DFT results

Crystal, Space group, System, Theory, Lowest zone-center optical phonon frequency (negative if imaginary) [cm⁻¹]
tetragonal Mg3O4Sn, P-4m2, -, AM05, -104.8
δ′-NTi2, -, "biaxial ε_∥ = +1%, (001) plane", GGA-PBEsol, 220.3
tetragonal C2CsCu, P4/mmm, -, rev-vdW-DF2, 31.82
trigonal S2Se4Sn2Ti, P-3m1, -, MACE-MPA-0+D3(BJ) (machine-learned potential), 18.38